First-principles data

CuSrSb (#187) was studied in r²SCAN, where its ρ_calc equals 5.730 g cm⁻³, its mean NN distance equals 2.868 angstrom, its a equals 4.463 angstrom, its lattice parameter c equals 4.584 angstrom and its mean bond length between the Cu site and its 3 nearest neighbours equals 2.577 angstrom.
SnIn2Sr3Ge (#44) was studied in r²SCAN, where its ρ_calc equals 4.998 g cm⁻³, its mean NN distance equals 3.057 angstrom, its a equals 4.501 angstrom, its unit-cell parameter b equals 4.959 angstrom, its lattice parameter c equals 20.36 angstrom and its mean bond length between the In site and its 3 nearest neighbours equals 2.774 angstrom.
TiPt2Se5Te (Cm) was studied in r2SCAN+D3(BJ), where its ρ_calc equals 7.626 g cm⁻³, its mean NN distance equals 2.509 angstrom, its a equals 6.269 angstrom, its unit-cell parameter b equals 10.96 angstrom, its lattice parameter c equals 6.404 angstrom and its interaxial angle β in the conventional cell equals 108.2 °.
Ga2MnS4 (#164) was studied in rVV10 (remark: not the ground state), where its ρ_calc equals 3.601 g cm⁻³, its mean NN distance equals 2.323 angstrom, its a equals 3.740 angstrom, its lattice parameter c equals 12.28 angstrom and its mean bond length between the Mn site and its 6 nearest neighbours equals 2.544 angstrom. In the lab, Ga2MnS4 (α, C2/c) shows a density of 3.6 g/cm³ (X-ray density).
Within r²SCAN, TaSrN2 (#166) is found to have a ρ_calc of 9.347 g cm⁻³, a mean NN distance of 2.282 angstrom, an a of 3.221 angstrom, a lattice parameter c of 17.59 angstrom and a mean bond length between the Sr site and its 6 nearest neighbours of 2.583 angstrom.
Rh6Li3SiGe2 (#71) was studied in r²SCAN, where its ρ_calc equals 9.108 g cm⁻³, its mean NN distance equals 2.503 angstrom, its a equals 4.116 angstrom, its unit-cell parameter b equals 5.823 angstrom, its lattice parameter c equals 12.35 angstrom and its Ge–neighbour distance averaged over the 8 closest atoms equals 2.534 angstrom.
Within HSE06, CsO4I (#216) is found to have a ρ_calc of 3.376 g cm⁻³, a mean NN distance of 2.066 angstrom, an a of 8.605 angstrom and a mean bond length between the I site and its 4 nearest neighbours of 1.762 angstrom. In experiments on CsO4I (Pnma), the density is 4.259 g/cm³ (288 K).
Sr2OTe (#129) was studied in r²SCAN (remark: doubtful: two programs disagree under PBEsol), where its ρ_calc equals 4.835 g cm⁻³ and its mean NN distance equals 2.663 angstrom.
Within r²SCAN, K2Na2SeTe (P4mm) is found to have a ρ_calc of 2.875 g cm⁻³, a mean NN distance of 3.127 angstrom, an a of 4.887 angstrom, a lattice parameter c of 7.998 angstrom and a mean bond length between the K site and its 9 nearest neighbours of 3.641 angstrom.
SrCa3Te4 (Cmmm) was studied in r²SCAN, where its ρ_calc equals 4.414 g cm⁻³, its mean NN distance equals 3.205 angstrom, its a equals 9.144 angstrom, its unit-cell parameter b equals 12.93 angstrom, its lattice parameter c equals 4.571 angstrom and its Te–neighbour distance averaged over the 6 closest atoms equals 3.233 angstrom.
Ag5H4F (#166) was studied in r²SCAN, where its ρ_calc equals 8.368 g cm⁻³, its mean NN distance equals 2.113 angstrom, its a equals 3.162 angstrom, its lattice parameter c equals 38.67 angstrom and its mean bond length between the Ag site and its 6 nearest neighbours equals 2.255 angstrom.
Within HSE06, ZnCdMg2Te4 (#160) is found to have a ρ_calc of 4.641 g cm⁻³, a mean NN distance of 2.753 angstrom, an a of 4.529 angstrom, a lattice parameter c of 44.53 angstrom and a mean bond length between the Te site and its 4 nearest neighbours of 2.777 angstrom.